{"compound": "Cd₄S₂SeTe", "space_group": "C2/m", "method": "r²SCAN", "electronic DOS in a window of about ±0.2 eV centered on the Fermi energy [states/eV per atom]": 0.116}
{"compound": "Zr₄CN", "space_group": "I4̄m2", "method": "r²SCAN", "enthalpy of formation [eV/atom]": -1.06}
{"compound": "Pb₂Cd₂SSe₃", "space_group": "R3m", "method": "SevenNet-l3i5 (machine-learned potential)", "remark": "without LO-TO splitting", "top zone-centre optical mode [cm⁻¹]": 206}
{"compound": "Zr₂Ta₅NbO₁₂", "space_group": "P1", "method": "SevenNet-0 (machine-learned potential)", "transverse elastic wave velocity in the polycrystal [km s⁻¹]": 2.280, "ΘD (elastic) [K]": 313.8}
{"compound": "TiIrPtAu", "space_group": "Pmmm", "method": "r²SCAN", "lowest zone-center optical phonon frequency (negative if imaginary) [cm⁻¹]": 78.38}
{"compound": "TiNb₅", "space_group": "P6̄m2", "method": "HSE06", "enthalpy of formation [eV/atom]": 0.17}
{"compound": "HgPbF₆", "space_group": "R3̄", "method": "PBEsol+D3", "lowest zone-center optical phonon frequency (negative if imaginary) [cm⁻¹]": 49.64}
{"compound": "TiV₂SiC₄", "space_group": "P3m1", "method": "RPA@r²SCAN", "enthalpy of formation [eV/atom]": 0.05}
{"compound": "Au₃Ag₃Sn₂", "space_group": "P6̄m2", "method": "r²SCAN", "basal-plane ρe-ph at room temperature [uOhm cm]": 25.07, "phonon-limited electrical resistivity ρc at room temperature [uOhm cm]": 18.08, "electron-phonon mass enhancement parameter λ": 0.618, "mean free path of electrons at room temperature [nm]": 6.934}
{"compound": "MgCdZnTe3", "space_group": "P1", "method": "HSE06", "calculated minimum vertical band gap [eV]": 2.372}
{"compound": "MgCd₂Zn₂S₅", "space_group": "Imm2", "system": "+0.5% biaxial strain in the (001) plane", "method": "HSE06", "maximum distance from Cd to its first-shell neighbors [Å]": 2.534, "out-of-plane strain ε⊥ for the (001) orientation [%]": -0.652}
{"compound": "Ca₂PCl", "space_group": "R3̄m", "method": "LDA", "lowest zone-center optical phonon frequency (negative if imaginary) [cm⁻¹]": 112.3}